First-principles data

formula, space group, system, theory, r2SCAN+G0W0 band gap with SOC [eV], splitting between majority- and minority-spin CBMs in r²SCAN-based G0W0 with spin-orbit interaction [eV], "onset of unoccupied d states measured from the conduction band bottom (G0W0+SOC, r2SCAN starting point) [eV]"
MnHf(BO3)2, R-3, start: r²SCAN, spin-polarised G0W0@r²SCAN (with PBEsol+U's spin-orbit coupling added), 6.34, 0.00, 0.00
ScCrV2O6, R3, start: r²SCAN, spin-polarised G0W0@r²SCAN (with PBEsol+U's spin-orbit coupling added), 1.10, 0.00, 0.00